Calculated properties

Ca₂ZnGa₂ (space group Cmcm, #63) / r2SCAN+rVV10 / spin polarization of the current (negative for minority spin): 0.0 % / rms Fermi velocity: 6.84 10⁵ m/s / lowest Drude plasma frequency in any crystal direction: 1.23 eV / ρλ product: 19.2 10⁻¹⁶ Ω m² / ρλ along the best axis: 9.4 10⁻¹⁶ Ω m² / product of bulk resistivity and mean free path along the least favourable axis: 136.4 10⁻¹⁶ Ω m²
V₂O₅ (space group Pbcm, #57) / r2SCAN+rVV10 / minimum optical vibrational frequency: 48 1/cm / highest zone-centre vibrational frequency including the LO shift: 1006 1/cm
paraelectric hexagonal YGaO₃ / a calculation of effective masses (r2SCAN on HSE06's structure, without spin-orbit coupling) / minimum eigenvalue of the hole effective-mass tensor: 1.20 m_0 / mh* along the heaviest direction: 1.55 m_0 / energy separation between the highest and second-highest valence bands at the VBM k-point: 0.64 eV / minimum energy separation to the next conduction band for states near the CBM: 1.00 eV / minimum VB1–VB2 splitting over states near the VBM: 0.33 eV
BiGeVO₆ (space group P312, #149) / HSE06 / calculated minimum direct band gap: 1.70 eV
Li2CuAl (space group F-43m) / r2SCAN+rVV10 / heat of formation: -0.15 eV per atom
Cu₂Zr₂Te₅ (space group P3̄m1, #164), spin-unpolarized / r2SCAN / V/N: 28.5 Å^3/atom
HfNiH₃ (space group Cmcm, #63) / r2SCAN / heat of formation: -0.43 eV per atom
Ca₂NI (space group R3̄m, #166) / HSE06 / calculated minimum direct band gap: 3.46 eV